Simulation summary

m-HfO$_{2}$, Ta$_\text{i}$, charge -2, spin 1/2, about C1 symmetry, nucleus: Hf with 7 O at 2.03 to 2.24 Å, 5.23 Å from the atom with the most spin | HSE06 (remark: hardly checked against measurements for such a metal; this charge is never the stable one; the orbital term is left out, and may be large; the isotropic part lacks core polarization) | smallest-magnitude principal value of the ¹⁷⁷Hf hyperfine tensor: 21.7 MHz | ¹⁷⁷Hf A-tensor eigenvalue of intermediate magnitude: 22.4 MHz | ¹⁷⁷Hf principal hyperfine coupling constant (largest in magnitude): 26.3 MHz